Compound  Symmetry  Case  Method  Result
monoclinic LiSbS  #11  (010) face, 10.9 Å film  r2SCAN meta-GGA  avg. NN distance r_NN 2.425 angstrom; z_max − z_min of the slab's atomic positions 8.873 angstrom; smallest interatomic separation 2.386 angstrom
ZrTaC  -  (110)-oriented slab, about 9 Å thick (on the ordered crystal's own axes), with Ge for the outermost C  DFT (PBEsol)  avg. NN distance r_NN 2.222 angstrom; thickness d from the bottommost to the topmost atom 9.044 angstrom; nearest-neighbour distance from a substitution site to the rest of the slab 2.587 angstrom
Ru2PtNiAl4  P4/mmm  (110) surface, 6.4 Å film  r2SCAN meta-GGA  avg. NN distance r_NN 2.524 angstrom; z_max − z_min of the slab's atomic positions 4.363 angstrom; smallest interatomic separation 2.416 angstrom
hexagonal TiNbAlN  #187  (11-20) face, 6.0 Å film  r2SCAN meta-GGA  avg. NN distance r_NN 2.193 angstrom; z_max − z_min of the slab's atomic positions 4.463 angstrom; smallest interatomic separation 1.923 angstrom
orthorhombic KInSe  #63  (001) face, 13.0 Å film  r2SCAN meta-GGA  avg. NN distance r_NN 2.928 angstrom; z_max − z_min of the slab's atomic positions 10.95 angstrom; smallest interatomic separation 2.725 angstrom
rhombohedral CdInSbSe  #160  (11-20) face, 6.7 Å film  HSE06 hybrid DFT  avg. NN distance r_NN 2.677 angstrom; z_max − z_min of the slab's atomic positions 5.234 angstrom; smallest interatomic separation 2.589 angstrom
hexagonal Hf2CSb  #194  (11-20) face, 6.8 Å film  r2SCAN meta-GGA  avg. NN distance r_NN 2.368 angstrom; z_max − z_min of the slab's atomic positions 5.674 angstrom; smallest interatomic separation 2.169 angstrom
hexagonal Ti3Ni3GeSi2  #189  (10-10) face, 21.0 Å film  r2SCAN meta-GGA  avg. NN distance r_NN 2.403 angstrom; z_max − z_min of the slab's atomic positions 20.04 angstrom; smallest interatomic separation 2.272 angstrom
D019 MoCo3  -  (0001) face, 6.0 Å film  DFT (PBEsol)  avg. NN distance r_NN 2.441 angstrom; z_max − z_min of the slab's atomic positions 3.955 angstrom; smallest interatomic separation 2.438 angstrom
tetragonal IrSn4  #125  (100) face, 6.3 Å film  DFT (PBEsol)  avg. NN distance r_NN 2.735 angstrom; z_max − z_min of the slab's atomic positions 4.317 angstrom; smallest interatomic separation 2.662 angstrom
MoNi2Zn  -  (110)-oriented slab, about 7 Å thick, with Ti for the outermost Mo  DFT (PBEsol)  avg. NN distance r_NN 2.494 angstrom; thickness d from the bottommost to the topmost atom 5.818 angstrom; nearest-neighbour distance from a substitution site to the rest of the slab 2.589 angstrom
monoclinic La4BBrCl4  #12  (100) face, 8.6 Å film  r2SCAN meta-GGA  avg. NN distance r_NN 2.824 angstrom; z_max − z_min of the slab's atomic positions 5.963 angstrom; smallest interatomic separation 2.622 angstrom
tetragonal MgHf2In3  #123  (110) face, 6.6 Å film  r2SCAN meta-GGA  avg. NN distance r_NN 3.084 angstrom; z_max − z_min of the slab's atomic positions 4.737 angstrom; smallest interatomic separation 3.012 angstrom
tetragonal NpCu2Ge2  #139  (100) face, 8.0 Å film  DFT (PBEsol)  avg. NN distance r_NN 2.514 angstrom; z_max − z_min of the slab's atomic positions 6.336 angstrom; smallest interatomic separation 2.373 angstrom
orthorhombic TiIr2  #65  (010) face, 11.8 Å film  r2SCAN meta-GGA  avg. NN distance r_NN 2.665 angstrom; z_max − z_min of the slab's atomic positions 9.788 angstrom; smallest interatomic separation 2.634 angstrom
rhombohedral CsClF6  #148  (11-20) face, 11.8 Å film  r2SCAN meta-GGA  avg. NN distance r_NN 1.951 angstrom; z_max − z_min of the slab's atomic positions 10.61 angstrom; smallest interatomic separation 1.745 angstrom
hexagonal YTlSeTe  #187  (11-20) face, 8.4 Å film  HSE06 hybrid DFT  avg. NN distance r_NN 2.918 angstrom; z_max − z_min of the slab's atomic positions 7.346 angstrom; smallest interatomic separation 2.692 angstrom
monoclinic ZrAg5  #12  (100) face, 13.1 Å film  r2SCAN meta-GGA  avg. NN distance r_NN 2.892 angstrom; z_max − z_min of the slab's atomic positions 11.79 angstrom; smallest interatomic separation 2.867 angstrom
rhombohedral CsO3Br  #160  (11-20) face, 9.7 Å film  HSE06 hybrid DFT  avg. NN distance r_NN 1.948 angstrom; z_max − z_min of the slab's atomic positions 8.705 angstrom; smallest interatomic separation 1.640 angstrom
rhombohedral PtAg2Cu4  #160  (11-20) face, 6.8 Å film  r2SCAN meta-GGA  avg. NN distance r_NN 2.520 angstrom; z_max − z_min of the slab's atomic positions 5.838 angstrom; smallest interatomic separation 2.365 angstrom
Ba2Si  Pnma  (010) surface, 7.9 Å film  r2SCAN meta-GGA  avg. NN distance r_NN 3.204 angstrom; z_max − z_min of the slab's atomic positions 7.062 angstrom; smallest interatomic separation 3.143 angstrom
Co2Pt4CuAl  Cm  (010) surface, 6.8 Å film  r2SCAN meta-GGA  avg. NN distance r_NN 2.519 angstrom; z_max − z_min of the slab's atomic positions 5.707 angstrom; smallest interatomic separation 2.442 angstrom
Zr3Ta2C5  C2/m  (100) surface, 14.0 Å film  r2SCAN meta-GGA  avg. NN distance r_NN 2.182 angstrom; z_max − z_min of the slab's atomic positions 12.86 angstrom; smallest interatomic separation 2.030 angstrom
orthorhombic Sc2Pt2Ga  #71  (100) face, 8.5 Å film  r2SCAN meta-GGA  avg. NN distance r_NN 2.617 angstrom; z_max − z_min of the slab's atomic positions 6.710 angstrom; smallest interatomic separation 2.517 angstrom